First-principles data

formula, space group, theory, electron density of states mass [m_e], effective density of conduction states at 300 K [per cm³], distance to the next conduction band [eV], hole mass [m_e], hole density of states mass [m_e], effective density of valence states at 300 K [per cm³]
InRb₃P₂, "P-1, #2", r²SCAN+rVV10, 0.23, 2.7e+18, 0.46, 1.7, 2.8, 1.2e+20